Computed values

Compound  Symmetry  Case  Functional  Remark  Result
gas-phase dissociation MeSH → CH3 + SH  -  parent molecule: methanethiol  B2GP-PLYP-D3(BJ)//ωB97X-D3(BJ)  not checked against measurements  0 K bond dissociation energy 3.02 eV
neutral Ar atom interacting with a neutral Fe atom in vacuum  -  lowest electronic state found, relative to the separate atoms  scalar-relativistic r2SCAN  not checked against measurements  interaction potential at an internuclear distance of 0.5 Å 908.2 eV; interaction potential at an internuclear distance of 0.6 Å 521.5 eV; interaction potential at an internuclear distance of 0.7 Å 288.8 eV; interaction potential at an internuclear distance of 0.8 Å 166.2 eV; interaction potential at an internuclear distance of 0.9 Å 103.1 eV; interaction potential at an internuclear distance of 1 Å 67.87 eV
tetragonal (P42/nmc) Hf0.5Zr0.5O2 with Y on 6.25% of the cation sites and compensating vacancies on 1.56% of the O sites  -  clamped to the polar phase's (001) plane at -1% biaxial strain, in its own lowest orientation, one quasi-random Hf15Zr15Y2O63 cell  r2SCAN+rVV10  this method missed its lab check  relative energy with respect to the ferroelectric Pca2_1 film 20.6 meV per formula unit
gas-phase reaction Ru(C2H5)Cp(CO)2 + Si(OH)(CH3)(OSiH3)2 → Ru(OSi(CH3)(OSiH3)2)Cp(CO)2 + C2H6  -  second reactant: a molecular model of a silanol beside a methyl; surface modeled: a low-k organosilicate  PBE0-D3(BJ)//ωB97X-D3(BJ)  not checked against measurements  298 K reaction enthalpy -15.9 kJ mol⁻¹
reaction in water of the H$_{2}$F$_{3}$⁻ anion with the silicon nitride model compound Si(NH$_{2}$)$_{2}$(OH)-NHSiH$_{3}$ to break the Si–N bond  -  3 further explicit waters, etchant at 1 mol/L, associative path  ωB97M-V/SMD//B3LYP-D4  this method missed its lab check  electronic energy of the product complex relative to the isolated reactants -158.6 kJ mol⁻¹
Rh (elemental rhodium)  Fm$\bar{3}$m  C$_{\mathrm{i}}$ diffusion  PBEsol on rescaled r2SCAN geometries  the same calculation in r2SCAN missed its lab check on diffusivities  classical energy barrier to three-dimensional migration (no ZPE) 1.85 eV; ZPE-corrected 3D migration barrier (ZPE from r2SCAN) 1.84 eV
the gas-phase dissociative electron attachment e⁻ + Ta(SiCl3)Cl4 → TaCl4⁻ + SiCl3  -  -  r2SCAN-D4//ωB97X-D3(BJ)  not checked against measurements; a ground state's spin is unsure  thermochemical threshold at 0 K 0.16 eV
t-phase HfO$_{2}$ (P42/nmc) with 6.25 cation % Y filled layer by layer into adjacent cation planes stacked along [010] of the polar phase and compensating vacancies at 1.56% of the O positions  -  stress-free, Hf30Y2O63 cell  HSE06 on r2SCAN+rVV10 geometries  not checked against measurements; the tetragonal cell is distorted, and is tetragonal only on average  computed band gap (counting any defect levels) 5.9 eV
Si-terminated fluorite CoSi2(111) / CsCl-type IrAl(110) junction  -  listed from the bottom up, strained by up to 2.3%, each crystal's close-packed rows turned from the last one's by 9°  PBEsol + spin-orbit coupling + Landauer transport  the same calculation in r2SCAN missed its lab check on sharp joins of pure metals; an idealized interface  RA 5.46 fΩ m²; mean probability of reflection for electrons arriving from the underlying CoSi$_{2}$ 84.1 %; mean electron reflection probability for incidence from the upper IrAl 58.2 %; Landauer conductance per unit cross-sectional area 0.1302 ×10¹⁵ S/m²
bixbyite In$_{2}$O$_{3}$(111) ALD starting surface with 3.4 bridging hydroxyls (OH) per nm²  -  reaction O-H* + In(NMe2)3 → O-In(NMe2)2* + HNMe2 (first ligand exchange), 1.78 nm² cell  RPBE//r2SCAN+rVV10  r2SCAN+rVV10 missed its lab check on barriers; no saddle was found; the barrier from the intact adsorbed state is unknown; the path is probably at a poor site  overall energy barrier including desorption (largest rise from any state to a later one) 0.29 eV
gas-phase ion-pair formation e⁻ + Rh(MeCp)(C2H4)2 → Rh(C2H4)2⁺ + MeCp⁻ + e⁻  -  -  PBE0-D3(BJ)//ωB97X-D3(BJ)  not checked against measurements; a ground state's spin is unsure  thermochemical threshold at 0 K 8.65 eV
β-Ga$_{2}$O$_{3}$(010), hydroxylated, terminal OH 5.8 nm⁻², bridging OH 5.8 nm⁻²  -  reaction O-H* + InEt3 → O-InEt2* + C2H6 (first ligand exchange), 1.37 nm² cell  HSE06-D3(BJ)//r2SCAN+rVV10  r2SCAN+rVV10 missed its lab check on barriers  ΔE‡ (from the adsorbed state) 0.60 eV; saddle-point energy relative to the separated reactants -0.68 eV; reverse activation energy from the adsorbed products 1.60 eV; overall energy barrier including desorption (largest rise from any state to a later one) 0.60 eV
α-aluminum(III) oxide  -  Ru interstitial, net spin 1 μB at charge +3 and 0 μB at charge +2, in a metastable form at charge +2  HSE06  -  ε(+2/+3) − E$_{v}$ 2.35 eV; E$_{c}$ − ε(+2/+3) 5.77 eV
the gas-phase dissociation SiMe2(NEtMe) → SiMe(NEtMe) + CH3  -  -  B2GP-PLYP-D3(BJ)//ωB97X-D3(BJ)  not checked against measurements  0 K bond dissociation energy 2.02 eV
O$_{2}$/a-Si$_{2}$N$_{2}$O (surface groups per nm²: 1.7 NH$_{2}$, 3.4 OH, 3.4 NH)  -  coverage 0.85 per nm², reacted: split into O (on N) and O (on Si), 1 O-O bond opened  RPBE-D3//r2SCAN+rVV10  not checked against measurements; one small patch, and a learned potential made the glass; the surface is metastable, as it has a lower form; other products may be lower  reactive adsorption energy from the gas (negative if exothermic) -0.08 eV
O$_{3}$ on the bare (110) surface of rutile SnO$_{2}$  -  coverage 0.78 per nm², intact  r2SCAN+rVV10  -  shortest interfacial O-Sn bond, adsorbate O to substrate Sn 2.07 Å; shortest bond from adsorbed O to substrate O 1.71 Å; maximum adsorption-induced O–O bond length change 0.188 Å
TiSi2  Fddd  free-standing 0.64 nm thick (001) film, with a the shortest axis and c the longest, 3 atomic layers, with 5.1 Cl atoms/nm² adsorbed in an ordered layer on the top face, 300 K, current along [100]  r²SCAN  not checked against measurements  width-normalized ballistic conductance at ΔE$_{F}$ = -0.2 eV 3.01 G₀/nm; width-normalized ballistic conductance at ΔE$_{F}$ = -0.1 eV 3.81 G₀/nm; width-normalized ballistic conductance at ΔE$_{F}$ = +0.1 eV 4.89 G₀/nm; width-normalized ballistic conductance at ΔE$_{F}$ = +0.2 eV 5.23 G₀/nm
gaseous GaMe(AsH3)  -  name: (arsine)(methyl)gallium  ωB97M-V//ωB97X-D3(BJ)  -  ground-state multiplicity 1
gas-phase reaction GaHCl2 → GaHCl + Cl  -  -  a collision-limit estimate on ωB97M(2)//PBE0-D3(BJ)  not checked against measurements  log10 k$_{∞}$ (s⁻¹), upper bound, 200 °C -29.9; log10 k$_{∞}$ (s⁻¹), upper bound, 300 °C -21.7; log10 k$_{∞}$ (s⁻¹), upper bound, 400 °C -16.0
Si(100) (2×1) reconstructed surface with every dimer atom capped by one H  -  reaction [C4H9O3P]H* + Hf(NMe2)4 → [C4H9O3P]Hf(NMe2)3* + HNMe2 (Hf(NMe2)4 = tetrakis(dimethylamido)hafnium) at a full inhibitor layer of butylphosphonic acid (bound by BuPO3H2 + H* → PC4H10O3* + H2; 5.1 per nm²), less one molecule per cell,, 1.18 nm² cell, gas at 10 Pa  transition-state theory on rev-vdW-DF2//r2SCAN+rVV10  not checked against measurements; with estimated vibrations  E$_{a}$(from adsorbed state, 250 °C) in the Arrhenius rate law 1.50 eV; log10[k(250 °C)/s⁻¹] for the adsorbed precursor state reacting -5.3; log10 of the back-reaction rate constant in s⁻¹ at 250 °C 7.2; log10 of the reaction probability at 250 °C -19.6
4H-SiC:P (P63mc, [P] = 1.0×10²¹ cm⁻³, 2.08% of Si sites)  -  periodic array of neutral dopants, site beside 4 C (quasi-cubic), at the undoped r2SCAN lattice, site symmetry 3m, no spin-orbit coupling  LAK on r2SCAN geometries  not checked against measurements; another form is close in energy, and other methods may prefer it  E$_{F}$ − E$_{C}$ (undoped host with the same number of electrons in jellium) 0.326 eV
Ru  P63/mmc  free-standing 0.7 nm thick (10-10) film, 6 atomic layers, both faces Ru-terminated and cut 0.78 Å above the next layer, with 8.7 F atoms/nm² adsorbed in an ordered layer on the top face, 300 K, current along [0001]  RPBE on rescaled r2SCAN geometries  not checked against measurements; functionals differ widely on its moments  width-normalized ballistic conductance at ΔE$_{F}$ = -0.2 eV 8.67 G₀/nm; width-normalized ballistic conductance at ΔE$_{F}$ = -0.1 eV 8.83 G₀/nm; width-normalized ballistic conductance at ΔE$_{F}$ = +0.1 eV 7.86 G₀/nm; width-normalized ballistic conductance at ΔE$_{F}$ = +0.2 eV 7.41 G₀/nm
reduced-density amorphous InGaZnO$_{4}$ (ρ = 5.24 g cm⁻³)  -  Ga atom (neighbours O at 1.82, 1.84 and 1.87 Å; H at 1.61 Å; nearest metal Ga at 3.04 Å; 1.61 Å from the defect) at an O vacancy holding two H (charge 0; as two H on metals; the missing O was bonded to 2 In and 1 Ga; nearest metals Ga at 1.8 Å, In at 2.3 Å, In at 2.4 Å, Ga at 3.2 Å and Ga at 3.4 Å)  HSE06 on r2SCAN geometries  such values missed their lab check; a learned potential made the glass  nuclear quadrupole coupling constant C_Q of ⁷¹Ga 12.7 MHz; asymmetry η$_{Q}$ of the quadrupole coupling tensor 0.26
clean (0001) facet of Co  -  HfCl4 adsorbed on a full inhibitor layer of acetic acid (bound by AcOH → C2H3O2* + ½ H2; 6.8 per nm²), 1.47 nm² cell, gas at 10 Pa  transition-state theory on rev-vdW-DF2//r2SCAN+rVV10  not checked against measurements; with estimated vibrations  log10 of the equilibrium fractional coverage of the molecular (non-dissociated) precursor state at 250 °C, ignoring its reactions -10.6
fifth transition state in the aqueous oxidation of the In-P bond of In(OH)2(H2O)-PH2 (a cluster model of InP) by H2O2  -  3 further explicit waters, etchant at 1 mol/L, multistep oxidation; at this point: 2 H transfers  ωB97M-V/SMD//B3LYP-D4  -  WBI of the In–P bond to the leaving group 0.56; intrinsic atomic orbital (IAO) charge on the In center 1.41 e; leaving-phosphorus IAO charge 0.78 e
native copper oxide, modeled as Cu$_{2}$O(100) with 5.6 bridging OH groups per nm², versus amorphous SiO$_{2}$ with 4.1 OH groups per nm²  -  initial uptake of trimethylaluminium with no inhibitor, precursor at 10 Pa  transition-state theory on optB88-vdW//r2SCAN+rVV10 (no better than guessing on published processes)  r2SCAN+rVV10 missed its lab check on sticking probabilities; first steps on ideal surfaces, not a film's selectivity; one patch of a glass that a learned potential made; the slab has a lower form; this approach missed its lab check on selectivity  log₁₀(r(oxidised Cu)/r(SiO$_{2}$)), T = 150 °C 0.0; log₁₀(r(oxidised Cu)/r(SiO$_{2}$)), T = 250 °C 0.0; log₁₀(r(oxidised Cu)/r(SiO$_{2}$)), T = 350 °C 0.0
reaction Cu(acac)* + O* → Cu* + CH3C(O)2CHC(CH3)O* on Cu(111)  -  acac: acetylacetonate  rev-vdW-DF2  this method missed its lab check; the saddle is only one stage's, and another may be higher; DFT didn't follow the whole path  transition-state energy relative to the separately adsorbed reactants 1.16 eV
α-quartz silicon(IV) oxide  P3$_{2}$21  Mg substituting for Si  HSE06  this charge state isn't settled  nearest-neighbour Mg–O distance, charge state -2 1.88 Å; displacement of Mg from the lattice site in charge state -2 0.19 Å
one Rh atom on free-standing monolayer 1H-MoSe2 with one Se vacancy in the upper face  -  -  HSE06+rVV10 on r2SCAN+rVV10 geometries  not checked against measurements  E$_{a}$ for penetration of the sheet from above, from the landing site 3.40 eV; activation energy for passing through the sheet from below, starting from the landing site 1.23 eV
a-Si$_{3}$N$_{4}$ slab terminated by NH$_{2}$ (4.3 nm⁻²) and NH (4.3 nm⁻²)  -  reaction N-H* + Ru(EtCp)(NC4H4) → N-Ru(EtCp)* + pyrrole (Ru(EtCp)(NC4H4) = (ethylcyclopentadienyl)(pyrrolyl)ruthenium), 1.16 nm² cell  r2SCAN+rVV10  its edge-sharing tetrahedra may be unusually reactive; one patch of a glass that a learned potential made; the slab has a lower form  length of the new Ru-N bond in the product 1.94 Å
cubic rocksalt (B1) Al$_{0.67}$Sc$_{0.33}$N doped with germanium on 18.8% of the cation sites, charge-balanced by vacancies on 6.25% of the cation sites  -  stress-free, one quasi-random Al20Sc16Ge9N48 cell  HSE06 on r2SCAN+rVV10 geometries  this method missed its lab check  computed band gap (counting any defect levels) 2.3 eV
Cl atom loss from gaseous ScCl$_{2}$(NCO) to form ScCl(NCO)  -  -  PBE0-D3(BJ)//ωB97X-D3(BJ)  not checked against measurements  0 K bond dissociation energy 5.22 eV